First-principles data

r2SCAN+rVV10 predicts that β-YF3-structured YF3(111) covered by Mo(110) (remark: this method failed a lab check: a work of adhesion's change between two substrates) has a separation work of 0.850 J/m², a work of adhesion (capped at twice the metal surface energy) of 0.853 J/m² and a wetting angle of 138 degrees.
r2SCAN+rVV10 with HSE06 band edges predicts that PbTe(100) on InSb(100) has a VBO (film − the substrate) of -0.478 eV.
r2SCAN+rVV10 gives P63mc CdS(0001)A on F-43m InP(111)B an ideal work of separation (W_sep) of 1.97 J/m², a shortest nearest-neighbour distance across the interface of 2.54 angstrom and an interfacial dipole shift of -0.271 eV.
r2SCAN+rVV10 with HSE06 band edges gives Sr-terminated orthorhombic perovskite-structured SrZrO3(101) covered by Ir(001) a Schottky barrier Φ_n of 1.96 eV.
HSE06 with spin–orbit coupling predicts that In0.75Al0.25As0.3125P0.125Sb0.5625/ZnxMg1−xTe (x = 0.3125) on MgSe0.1875Te0.8125(110) has a VBO (first layer − the second layer) of 1.04 eV, a calculated bandgap of the first layer of 0.211 eV and a calculated bandgap of the second layer of 2.53 eV.
a dielectric-dependent hybrid with spin–orbit coupling gives LaGaxSc1−xO3 (x = 0.75)/AgNbO3 on K0.5Ag0.5TaO3(001) a VBO (first layer − the second layer) of -0.906 eV, a calculated bandgap of the first layer of 6.40 eV and a calculated bandgap of the second layer of 2.27 eV.
r2SCAN+rVV10 with HSE06 band edges gives PdCoO2(0001) on top of SnWO4(100), lattice match 2 (remark: this method failed a lab check: a barrier's change between two metals on one substrate) a Schottky barrier Φ_n of 0.354 eV and a Schottky barrier Φ_p of 1.42 eV.
r2SCAN+rVV10 gives the Nb4AlC3(0001)/GeSb2Te4(0001) interface, lattice match 2 (remark: this method failed a lab check: work of separation) an ideal work of separation (W_sep) of 1.83 J/m².
r2SCAN+rVV10 gives Im-3m W(110) on Pm-3m HfRu(110) an ideal work of separation (W_sep) of 6.07 J/m², a shortest nearest-neighbour distance across the interface of 2.75 angstrom and a ΔΦ (film relative to the substrate) of 0.390 eV.
HSE06 with spin–orbit coupling predicts that Al0.0625Ga0.9375N/In0.1875Al0.5Ga0.3125N on GaN(0001) (remark: this method failed a lab check: barrier for holes) has a VBO (first layer − the second layer) of 0.0754 eV.
r2SCAN+rVV10 with HSE06 band edges predicts that Ag(100) on top of Na3OCl(100) (remark: this method failed a lab check: a barrier's change between two metals on one substrate) has a Schottky barrier Φ_n of 1.36 eV and a Schottky barrier Φ_p of 2.31 eV.
HSE06 with spin–orbit coupling predicts that In0.0625Al0.625Ga0.3125Sb/AlxGa1−xSb (x = 0.4375) on GaSb(001) has a CBO (second layer − the first layer) of -0.0970 eV, a VBO (first layer − the second layer) of -0.0590 eV, a calculated bandgap of the first layer of 1.28 eV and a calculated bandgap of the second layer of 1.12 eV.